Cd5I8Br2 (C2) was studied in GGA-PBE, where its atomic volume equals 81.6 Å³/atom.